First-principles data

Compound  Symmetry  System  Theory  Remark  Result
CH3OH* → CH3* + OH* on Mo(110) precovered with 8.9 Cl atoms/nm²  -  in-plane cell area 1.12 nm²  r2SCAN+rVV10//rev-vdW-DF2  the same calculation in rev-vdW-DF2 missed its lab check on clean surfaces' barriers; the layer rearranges into a higher form than its reference, and a lower one may exist  energy barrier for the surface reaction from the adsorbed initial state 1.49 eV; reverse E_a relative to isolated adsorbed products 2.11 eV; E_a,app (from the gas-phase reactant) 1.25 eV
(0001)-oriented hexagonal La2O3 with a hydroxylated surface carrying 10.0 OH sites per nm²  -  surface O atom (bonded to H and 2 La, and to C of the adsorbate; 0.3 Å above the adsorbate-free surface's top heavy atom) beside intact adsorbed acetic acid, surface coverage 0.83 nm⁻²  r2SCAN ΔSCF on r2SCAN+rVV10 geometries  its lab check passed, but had no case like this; one of several forms of this termination; the surface is metastable, as it has a lower form; the substrate's O line converged slowly; at best metastable, as a reacted form is lower; a bond of the surface opens; a little less sure, as it converged slowly  O 1s binding energy shift relative to the substrate peak 4.02 eV; final-state (screening) contribution to the O 1s binding energy shift from the substrate line 1.51 eV
intermediate of the gas-phase ligand exchange MoOF4 + Al(N(CH3)2)3 → MoO(N(CH3)2)F3 + Al(N(CH3)2)2F  -  S = 0, new bonds formed and old bonds not yet broken  ωB97X-D3(BJ)  -  aluminum–fluorine distance for the bond that the reaction forms 1.77 Å; aluminum-fluorine bond order from Mayer analysis for the bond that the reaction forms 0.68
reactant complex of the gas-phase abstraction Mo((CH3)3CN)2Cl2 + CH3 → Mo(CH3C(CH2)(CH3)N)((CH3)3CN)Cl2 + CH4  -  calculated as a doublet  ωB97M-V//ωB97X-D3(BJ)  not checked against measurements  ΔH(298 K) relative to separated reactants -5.5 kJ/mol
4H-silicon carbide  P6_3mc, #186  defect pair of phosphorus on the silicon site and boron on the carbon site, 4H polytype, charge +1, spin 1/2, on the quasi-cubic site of C and the quasi-cubic site of Si, about C1 symmetry, nucleus: Si with 3 C at 1.88 to 1.90 Å and 1 B at 1.95 Å, 1.95 Å from the atom with the most spin  DFT-HSE06  the isotropic part lacks core polarization  ²⁹Si HFC A_xx (principal value of smallest magnitude) 18.9 MHz; middle principal silicon-29 HFC value by magnitude 19.2 MHz; silicon-29 hyperfine interaction along the principal axis of strongest coupling 20.2 MHz
wurtzite GaN  P63mc  F on N's site next to Sc on Ga's site, net spin 0 μB at charge +2 and 1 μB at charge +1  DFT-r2SCAN  one charge is never the lowest (negative U); such values missed their lab check  E_rel (q = +2, from the q = +1 geometry) 1.43 eV
amorphous oxide of In and Ga in the atomic ratio 1:5  -  O atom (bonded to 1 In and 2 Ga at 1.82 to 2.19 Å), defect-free quenched configuration #4  LAK on r2SCAN geometries  such values missed their lab check; a learned potential made the glass  ¹⁷O quadrupole coupling constant (C_Q) 5.36 MHz
amorphous In-Ga-Zn oxide (In:Ga:Zn = 2:3:1)  -  O atom (bonded to 2 In and 1 Ga at 1.86 to 2.11 Å), defect-free, quenched sample 6  r2SCAN with semicore states  such values missed their lab check; a learned potential made the glass  ¹⁷O quadrupole coupling constant (C_Q) 4.66 MHz
bare wurtzite ZnO(10-10)  -  ordered monolayer of the amine C10H6F17N (R-NH2 → RNH2*, R = 1H,1H,2H,2H-perfluorodecyl), 1.99 molecules per nm², 1 per cell  optB88-vdW on rev-vdW-DF2 geometries  this kind of calculation missed its lab check; such changes were mostly too negative  WF shift vs. uncoated substrate (flat-band vacuum-level step) -1.17 eV
cubic CoSi2 (cobalt disilicide)  Fm-3m, #225  rhodium diffusion by exchange with a vacancy, starting from Rh_Si + V_Si, lowest-energy pair with Rh moved to the Co site  DFT-r2SCAN  -  Bader charge on Rh in the most stable configuration -1.08 e; m_Rh, lowest-energy state 0 μ_B; relaxation volume Ω_rel of the lowest-energy state -6.8 Å³; shortest Rh-Si distance in the lowest-energy state 2.39 Å; shortest Rh-Co distance in the lowest-energy state 2.60 Å
gaseous LaH2(NH2)  -  name: amidodihydridolanthanum  binary-encounter-Bethe (BEB) theory on G0W0 levels//ωB97X-D3(BJ)  not checked against measurements  peak value of the total electron ionisation cross-section Q_ion 10.8 Å²; electron ionization (EI) cross-section peak energy 60 eV
hydroxylated m-ZrO2(-111) surface at a bridging OH coverage of 4.5 nm⁻²  -  band of the Hf-O stretch of O bonded to Hf and three Zr (mixed with the Zr-O stretch of O bonded to Hf and three Zr; Hf-O stretch of OH bonded to Hf and two Zr; one mode per cell) at the reacting site after the step O-HfCl3* + H2O → O-HfCl2(OH)* + HCl (earlier: HfCl4 binds at O-H and loses Cl as HCl), in-plane cell area of 1.3 nm²  DFT-PBEsol  such values missed their lab check in r2SCAN+rVV10; the product may have lower forms; less sure, as it couples to atoms that were held  harm. freq. 487 1/cm